Simulation summary

rhombohedral Ag1 Au1 Bi1 Pd1 (space group R-3m, rhombohedral) (under 10 GPa pressure) was studied in GGA-PBE, where its volume strain εV equals -7.824 %.
orthorhombic Cd2 S2 Se1 Zn1 (space group Imm2, orthorhombic) (under biaxial strain of -1.6% in the (010) plane) was studied in Stillinger-Weber (force field), where its E_strain equals 5.458 meV per atom and its direction-averaged in-plane stress σip (positive for tension) equals -2.268 GPa.
tetragonal Ag2 Hf3 La2 O10 (space group I4/mmm, tetragonal) was studied in LDA, where its density ρ equals 8.586 g/cm3, its average nearest-neighbour interatomic distance equals 2.070 Å, its unit-cell parameter a equals 3.960 Å, its c lattice constant equals 29.32 Å and its mean first-shell distance ⟨R⟩ for the Hf site equals 2.014 Å.
Within GGA-PBEsol, orthorhombic Ge1 Hf2 O8 Zr1 (space group Pmm2, orthorhombic) is found to have a calculated band gap Eg of 1.14 eV.
hexagonal tungsten mononitride (space group P63/mmc, hexagonal) (+2.25% uniaxial deformation along [1-100]) was studied in GGA-PBEsol, where its average DOS within approximately ±0.2 eV of the Fermi level equals 0.323 states/eV per atom.
Within LDA, trigonal Hg1 Se2 Zn1 (space group P3m1, trigonal) is found to have a ΔEf of -0.41 eV atom⁻¹.
Within r²SCAN, rhombohedral PZT 50/50 (space group R3m, rhombohedral) is found to have a relative total energy (Amm2 phase taken as zero) of -0.19 meV per atom.
Within GGA-PBEsol, Zr2Al (space group I4/mcm) is found to have an average volume per atom of 20.4 Å^3/atom.